Simulation summary

Compound & Space group & System & Theory & Remark & Result \\
\hline
rhombohedral YOF & R-3m & interstitial Si & r²SCAN & - & Bader charge on Si for defect charge state q = +2 1.81 e; Bader charge on Si for defect charge state q = 0 0.72 e; Bader charge on Si for defect charge state q = -2 -0.65 e \\
amorphous-phase SiO$_2$, θ(F) = 4.1 nm⁻² & - & top Si atom (originally bonded to 3 O and 1 F) carrying 1 hfac (the surface has 1 F fewer), surface unit cell of 1.45 nm² & r²SCAN+rVV10 & one patch of a glass that a learned potential made & Bader charge q of the silicon atom 3.37 e; summed ligand Bader charge -0.86 e; outward relaxation of the Si atom 0.02 angstrom; shortest Si-surface bond distance, d$_{min}$ 1.60 angstrom; number of surface atoms still bonded to the Si atom 3 \\
cristobalite-like germanium diselenide & I$\bar{4}$2d & point defect Si$_{\mathrm{Ge}}$ & r²SCAN+rVV10 & - & Bader charge on Si for defect charge state q = 0 2.24 e \\
diamond-cubic germanium & Fd$\bar{3}$m & point defect Si$_{\mathrm{i}}$ & r²SCAN & - & Bader charge on Si for defect charge state q = +2 0.33 e; Bader charge on Si for defect charge state q = 0 0.10 e \\
wurtzite CdSe & P63mc & interstitial Si & r²SCAN+rVV10 & the guest may have taken a host atom's site & Bader charge on Si for defect charge state q = +4 2.16 e \\
Ta3N5 & Cmcm & Si on Ta's site, on the 8f site with 6 N neighbours at a mean 2.09 Å & r²SCAN & - & Bader charge on Si for defect charge state q = +3 3.20 e; Bader charge on Si for defect charge state q = -1 3.11 e \\
cubic boron phosphide & - & point defect Si$_{\mathrm{P}}$ & r²SCAN & - & Bader charge on Si for defect charge state q = 0 2.20 e; Bader charge on Si for defect charge state q = -1 2.26 e \\
o-hafnia & Pca2$_1$ & point defect Si$_{\mathrm{i}}$ & r²SCAN & - & Bader charge on Si for defect charge state q = +4 3.32 e; Bader charge on Si for defect charge state q = +2 2.08 e; Bader charge on Si for defect charge state q = 0 0.93 e; Bader charge on Si for defect charge state q = -2 -0.18 e; Bader charge on Si for defect charge state q = -4 -1.15 e \\
fluorite calcium fluoride & - & point defect Si$_{\mathrm{Ca}}$ & r²SCAN & this charge state isn't settled & Bader charge on Si for defect charge state q = +2 3.43 e; Bader charge on Si for defect charge state q = 0 1.79 e; Bader charge on Si for defect charge state q = -1 1.02 e; Bader charge on Si for defect charge state q = -3 -0.50 e; Bader charge on Si for defect charge state q = -4 -1.14 e \\
zinc blende cadmium sulphide & F$\bar{4}$3m & point defect Si$_{\mathrm{i}}$ & r²SCAN & - & Bader charge on Si for defect charge state q = 0 0.77 e \\
Si in place of Ti in the a-HfO$_2$ stack between TiN(001) electrodes, with an added 5.2 O/nm² & - & 0.9 Å from the outermost atomic plane of the electrode at interface 1, coordinated by 5 N and 1 O, 8.6×10¹³ cm⁻² & PBEsol & one site in one model; the defect moves or rebonds away from this site; includes another atom's leaving its site & charge state of the Si atom by Bader charge partitioning 3.11 e \\
tetragonal PTO & - & point defect Si$_{\mathrm{Ti}}$ & r²SCAN & this charge state isn't settled & Bader charge on Si for defect charge state q = +2 3.28 e \\
wurtzite beryllium oxide & P6$_3$mc & point defect Si$_{\mathrm{O}}$ & r²SCAN & this charge state isn't settled & Bader charge on Si for defect charge state q = +6 3.33 e; Bader charge on Si for defect charge state q = +4 1.73 e; Bader charge on Si for defect charge state q = +1 -0.79 e; Bader charge on Si for defect charge state q = 0 -1.47 e; Bader charge on Si for defect charge state q = -1 -2.19 e; Bader charge on Si for defect charge state q = -2 -2.89 e \\
zinc-blende InSb & F-43m & Si on In's site & r²SCAN+rVV10 & - & Bader charge on Si for defect charge state q = +1 0.21 e \\
BN (boron nitride) & F$\bar{4}$3m & point defect Si$_{\mathrm{B}}$ & r²SCAN & - & Bader charge on Si for defect charge state q = +1 3.24 e \\
Si on Mo's site in a stack of monoclinic HfO2(010) between Mo(110) electrodes with 5.6 more O per nm² & - & in the interfacial atomic layer of the electrode at interface 1, 9 Mo and 2 O nearest neighbours, areal density 9.4×10¹³ cm⁻² & PBEsol & one site in one model; includes another atom's leaving its site & charge state of the Si atom by Bader charge partitioning -0.30 e \\